DFT results

The (010) face of HfZr2Rh2NiAl3 (space group #38) (18.2 Å film) was studied in WC, where its work function equals 3.5 eV.
Within hybrid DFT (HSE06), the (110) surface of VW3 (space group Fm-3m) (6.6 Å film) is found to have a work function of 5.0 eV.